hexagonal AsAuCa in P-6m2, (11-20) facet, thickness t = 10.8 Å | HSE12s | computed bandgap energy: 0.00 eV
tetragonal Al4Ir3La2Pd in P-4m2, point defect Au_{Pd}, 1 of 4 replaced | SevenNet-l3i5 (machine-learned potential) (remark: doubtful: it relaxed to a cell whose proportions differ from the given one's by over 8%) | ΔE_sub: 0.56 eV
RuCo2Ni in P-6m2 | PBEsol+DMFT | largest persistent d-electron local moment in the paramagnet: 0.672 μ_B | max. instantaneous d moment: 1.613 μ_B | quasiparticle mass enhancement factor m*/m_b: 1.953
rhombohedral CHf2Se in R3m, (11-20) facet, thickness t = 10.1 Å | vdW-DF3-opt2 | work function: 4.13 eV
tetragonal GaPt5Zn4 in P4/mmm | PET-MAD-S 1.6 (machine-learned potential) | G_VRH: 57.61 GPa | E_Hill: 155.9 GPa | elastic stiffness constant C11: 277.2 GPa | elastic stiffness constant C12: 113.0 GPa | elastic stiffness constant C13: 156.8 GPa | elastic stiffness constant C33: 195.1 GPa
BaCu2Si2Sr, (11-20)-oriented film, thickness of about 8 Å, with substitution of the outermost Ba by Cs | DFT-HSE06 (remark: doubtful: this k-mesh is coarse for a metal) | work function: 2.98 eV
tetragonal CZTS in I-4, point defect Zr_{Cu} (site 1 of 2), 1 of 8 replaced | DFT-r2SCAN | ΔE_sub: 0.02 eV
monoclinic F6In2Ti in C2/m | DFT-PBEsol | unit cell dimension a: 6.669 Å | b lattice parameter: 7.509 Å | c: 6.750 Å
SbBO3, Zn substituting for Sb in a sheet, 1 in 6 | DFT-HSE06 | computed max. energy gap near E_F: 3.277 eV | computed gap between the highest occupied and lowest unoccupied levels: 0.972 eV | net μ_spin per cell: 1 μ_B | largest on-site spin moment: 0.189 μ_B
Mg6Sn5Bi in C2/m, neutral Sn interstitial, 24-atom cell | DFT-r2SCAN | DOS within ~0.4 eV of E_F: 0.369 states/eV per atom
Ti2Ag in I4/mmm, Pt substituting for Ti, 1 in 18 | WC (remark: doubtful: it includes the strain energy of another functional's geometry) | ΔE_sub: -0.93 eV
orthorhombic As2BaCaCd in Cmc21, (110) facet, thickness t = 8.6 Å | DFT-PBEsol | IP: 3.10 eV
orthorhombic BaO3Sn2 in Imma | DFT-r2SCAN | m_e*: 0.27 m_e
monoclinic Bi6LaY5 in C2/m, (010) facet, thickness t = 6.7 Å | optB88-vdW | work function: 4.01 eV
monoclinic Hf3S4Se4V in Pm, atomically thin sheet, 1L | BEEF-vdW | magnetic moment: 0.09 μ_B/atom
Y2Rh2Zn in Immm | PET-MAD-S 1.6 (machine-learned potential) | incompressibility: 108 GPa